DFT results

amorphous phase of In-Ga-Zn-O with 2:1:2 cation stoichiometry, H atom (neighbours Zn at 1.61 Å (which has 3 O), Ga at 1.84 Å (3 O); nearest O at 2.48 and 2.54 Å) at an O vacancy holding one H (charge -1; as H on metal; the missing O was bonded to 1 In, 1 Ga and 1 Zn; nearest metals Ga at 1.5 Å, Zn at 1.9 Å, In at 2.0 Å, Zn at 3.4 Å and Zn at 3.7 Å) by HSE06 on r²SCAN geometries (remark: such values missed their lab check, which had only other elements; a learned potential made the glass; it may ionize in a larger cell; metals trap two of the electrons, and in HSE06 such forms are almost never as stable as charge +1) -> C_Q(²H) 0.063 MHz, η (EFG) 0.42
amorphous phase of In-Ga-Zn-O with 1:1:4 cation stoichiometry, H atom (neighbours Zn at 1.63 Å (which has 3 O), Ga at 1.74 Å (4 O); nearest O at 2.32 and 2.47 Å) at an O vacancy holding one H (charge -1; as H on metal; the missing O was bonded to 2 Ga and 2 Zn; nearest metals Zn at 1.3 Å, Ga at 1.9 Å, Ga at 2.4 Å, Zn at 2.5 Å and Zn at 2.9 Å) by HSE06 on r²SCAN geometries (remark: such values missed their lab check, which had only other elements; a learned potential made the glass; metals trap two of the electrons, and in HSE06 such forms are almost never as stable as charge +1) -> C_Q(²H) 0.066 MHz, η (EFG) 0.32
amorphous In-Ga oxide (In:Ga = 1:2), H atom (of a hydroxyl; nearest O at 0.984 and 1.83 Å; its O has Ga at 1.89 Å (which has 5 O), Ga at 1.94 Å (4 O)) at an O vacancy holding two H (charge +2; as one H on metal and a hydroxyl; the missing O was bonded to 3 Ga; nearest metals Ga at 2.0 Å, Ga at 2.1 Å, Ga at 2.3 Å, Ga at 2.8 Å and Ga at 3.1 Å) by LAK on r²SCAN geometries (remark: such values missed their lab check, which had only other elements; a learned potential made the glass) -> C_Q(²H) 0.235 MHz, η (EFG) 0.11
amorphous In-Ga-Zn oxide (In:Ga:Zn = 3:1:1), H atom (neighbours In at 1.75 Å (which has 4 O), In at 2.40 Å (5 O); nearest O at 2.67 and 2.73 Å) at an O vacancy holding one H (charge -1; as H on metal; the missing O was bonded to 4 In; nearest metals In at 2.1 Å, In at 2.1 Å, In at 2.5 Å, In at 2.6 Å and In at 2.8 Å) by HSE06 on r²SCAN geometries (remark: such values missed their lab check, which had only other elements; a learned potential made the glass; it may ionize in a larger cell; metals trap two of the electrons, and in HSE06 such forms are almost never as stable as charge +1) -> C_Q(²H) 0.057 MHz, η (EFG) 0.21